Calculated properties

surface reaction WBr5* → WBr4* + Br* on silicon-terminated tetragonal WSi2(112) precovered with 3.2 N(CH3)2/nm², slab cell with a surface area of 1.24 nm² by rev-vdW-DF2 (remark: the barrier may be too high, as the path starts above the reactants' lowest state; the surface itself rearranges; the layer rearranges into a higher form than its reference, and a lower one may exist) → breaking W-Br bond distance at the TS 3.33 Å, absolute value of the transition-state imaginary frequency, frozen slab 34 cm⁻¹, Q_ads^TS (Bader, net) -1.46 e, change in forward activation energy on including zero-point energy -0.01 eV